First-principles data

[PBEsol on HSE06 geometries] wurtzite GaN, Si atom occupying a N lattice site, charge 0, spin 1/2, about C1 symmetry, nucleus: Ga with 3 N at 1.91 to 1.93 Å and 1 Si at 2.31 Å, 2.31 Å from the atom with the most spin: quadrupole coupling eQVzz/h of ⁶⁹Ga = 26.2 MHz, net spin on the atom (in its Voronoi cell) = 0.136 electrons
[PBEsol on HSE06 geometries] monoclinic Ga₂O₃, C–vacancy complex (C_O–v_O), charge +1, spin 1/2, on the O site with 3 Ga at a mean 1.91 Å and the O site with 4 Ga at a mean 2.01 Å, about Cs symmetry, nucleus: Ga with 4 O at 1.84 to 1.88 Å, 3.17 Å from the atom with the most spin (remark: this charge is never the stable one): quadrupole coupling eQVzz/h of ⁶⁹Ga = 19.7 MHz, net spin on the atom (in its Voronoi cell) = 0.004 electrons
[PBEsol on HSE06 geometries] ZnGaInO₄ in P2/m, missing Ga atom, Ga and Zn ordered in rows, charge -2, spin 1/2, about Cs symmetry, nucleus: Ga with 5 O at 1.81 to 2.15 Å, 2.15 Å from the atom with the most spin (remark: this charge is never the stable one; a lower, rearranged state exists; the state is in doubt): quadrupole coupling eQVzz/h of ⁶⁹Ga = -15.9 MHz, net spin on the atom (in its Voronoi cell) = -0.005 electrons